orthorhombic BaSrSnO4 (Cmc21, #36) by DFT (LDA) → hole effective mass (harmonic mean over directions) 2.117 m0
orthorhombic SrPb4Se4S (Immm, #71) by hybrid DFT (HSE06) → mean atomic volume 29.1 Å³/atom
tetragonal Ag4Al (I4/m, #87), (101)-oriented surface, 10.2 Å thin film by DFT (LDA) (remark: doubtful) → density of states N(E) averaged over approximately E_F ± 0.2 eV 0.346 states/eV per atom
hexagonal VNi3 (P63/mmc, #194), (10-10)-oriented surface, 8.5 Å thin film by DFT (LDA) → work function φ 5.06 eV
trigonal RbSnInCl6 (P312, #149), (11-20)-oriented surface, 3.5 Å thin film by HISS → valence band maximum below the vacuum level 7.84 eV
Ge3PO4F3 (P1), S substituting for O (site 3 of 4), 12.5% S by HISS → theoretical widest gap in the density of states around E_F 5.185 eV, theoretical energy separation between the highest filled and lowest empty states 5.185 eV
trigonal RuRh (P-3m1, #164), (10-10)-oriented surface, 9.3 Å thin film by r2SCAN+SOC (remark: doubtful: it includes the strain energy of another functional's geometry) → surface energy σ 2.81 J/m^2
hexagonal Ta2RhAl3 (P63/mmc, #194), hafnium at the tantalum position, 1 in every 12 substituted by DFT (r2SCAN) → cell parameter a 5.154 Å, cell length c 7.993 Å, doped-site bond distance d_avg, averaged over the 16 nearest neighbours 3.024 Å, volume change per atom 0.767 %
tetragonal FeSi2 (P4/mmm, #123), platinum at the silicon position, 1 in every 16 substituted by DFT (r2SCAN) → cell parameter a 2.680 Å, cell length c 5.194 Å, doped-site bond distance d_avg, averaged over the 5 nearest neighbours 2.514 Å, volume change per atom 1.740 %
tetragonal ordered Ga0.5Al0.5Sb (I-42d, #122) by DFT (PBEsol) (remark: doubtful) → conduction-band effective mass 0.05 m0
Fe2RhAu (I4/mmm), (100) surface, 7.6 Å film by AM05 → work function φ 4.52 eV
MgHg2ZnS4 (P3m1) by HISS → theoretical widest gap in the density of states around E_F 1.774 eV, theoretical energy separation between the highest filled and lowest empty states 1.774 eV
rhombohedral Sc4Pt2Zn (R-3m, #166), zirconium at the scandium position (11-fold site), 1 in every 16 substituted by AM05 (remark: doubtful: it includes the strain energy of another functional's geometry) → ΔE_sub 0.56 eV
Ba2SiS4 (P21/m), neutral Ba vacancy (8-fold site), 28-atom cell by DFT (r2SCAN) → avg. 1NN radial relaxation around the defect (+ outward, − inward) 0.093 Å, maximum host-atom displacement 0.273 Å
orthorhombic Y2NCl3 (Pbcn, #60), neutral chlorine vacancy (3-fold site), 24-atom supercell by DFT (r2SCAN) → theoretical widest gap in the density of states around E_F 2.699 eV, theoretical energy separation between the highest filled and lowest empty states 0.647 eV
Ti4Fe3Ni (Pmmm), Zr substituting for Ti (next to 8 Fe), 1 in 16 by vdW-DF3-opt2 → density of states N(E) averaged over approximately E_F ± 0.4 eV 0.839 states/eV per atom